DFT results

With GGA-PBEsol, we obtain for a neutral vacancy on the Ga sublattice (next to 1 In and 3 Te) in a sheet of Ga3In3STe5 (60-atom host supercell, chemical potentials taken from the elemental phases) a defect formation energy of 2.16 eV.

Calculations on a neutral vacancy on the Al sublattice in AlPtSr2 (R3m) (28-site supercell) with HSE06 hybrid DFT yield an electronic DOS in a window of about ±0.4 eV centered on the Fermi energy of 0.618 states/eV per atom.

Calculations on the (100) surface of Zn7Al (I4/mmm) (7.7 Å film) with r2SCAN meta-GGA yield a vacuum work function of 4.46 eV.

With optB88-vdW, we obtain for TaNb2Al9 (C2/m) a calculated bandgap of 0.00 eV.